r²SCAN shifted to the HSE06 gap run on Mg3MnN3 (space group P63/mmc) finished: theoretical blueshift of the absorption onset from the bandgap = 0.00 eV, absorption threshold for vertical transitions at α = 10 μm⁻¹ = 1.71 eV, α at 589 nm (direct transitions only) = 15 per μm, maximum theoretical PV efficiency for a 0.5-micrometer-thick absorber (direct absorption only) = 29.5 %